Calculated properties

- Y5Hf3N8 in R-3m: r2SCAN surface energy of the lowest termination of the easiest face at the N-rich limit 1.22 J/m², work function of the lowest termination of the easiest face at the N-rich limit 1.52 eV
- filled β-Mn-type Mo3Pt2N: r2SCAN bulk modulus 318 GPa
- Ra4CoO6 in R-3c: r²SCAN+rVV10 volume 18 Å³/atom
- YBi16Mg7O48 in No. 69, no spin: r²SCANh volume 13 Å³/atom
- LiMgSb in No. 216: r2SCAN energy of formation -0.4 eV/atom
- Hf3SbN in Cmcm: r2SCAN net moment 0.0 μB/atom
- Ag2CdZn3Ga2S8 in No. 1: r2SCAN energy of formation -0.8 eV/atom
- KNaGdTaO5 in No. 129, (101) slab: r2SCAN surface energy 0.6 J/m2
- Ni8MnRh15O32 in No. 1: HSE06 volume 11 Å³/atom
- LaBi3Fe4O12 in No. 6: r²SCAN+U largest atomic moment 3.94 μB, magnetisation 0.00 T, lead of parallel spins over the best other order -207 meV per magnetic atom
- PtGeTe in No. 198: a search for surface states (r²SCAN) (remark: a narrow gap among heavy atoms, without spin-orbit coupling) calculated part of the gap that surface states fill 0.37 eV
- Er6CoTe2 in No. 38, (011) slab: r2SCAN (remark: on the first side of (011), with the saddle 0.30 eV below the gas) barrier to splitting gaseous NH3 in r2SCAN 0.00 eV